Calculated properties

[r²SCAN] interfacial N dangling bond backed by three Ga, with H added, in Si3N4 on the polar faces of GaN, 1.0 Å from the Si3N4/N-face GaN(000-1) interface (interface 2), on the GaN side (remark: one site in one model; a lower structure may be missing; not checked against measurements): H binding energy (positive if bound) relative to interstitial H 4.9 Å into GaN, Fermi level at the GaN VBM = 1.63 eV, H trapping energy relative to the H interstitial 4.9 Å into GaN (positive = bound), E_F at the gap center of GaN = 2.46 eV, energy gained by moving H from an interstitial site 4.9 Å into GaN to the bound site, E_F at the conduction-band edge of GaN = 2.46 eV
[rev-vdW-DF2] SiI3N(CH3)2 bound to the Si-terminated (210) face of HfSi (unit cell with b < c < a) (remark: an adsorbate has partly split; some starts fell apart, so it may be short-lived): ΔZPVE on adsorption = -0.02 eV, net charge of the adsorbed species by Bader analysis = -0.89 e, adsorption-induced work function shift Δφ for a surface area of 1.07 nm² per adsorbate = -0.42 eV, wavenumber of the stiffest harmonic adsorbate mode = 3022 cm-1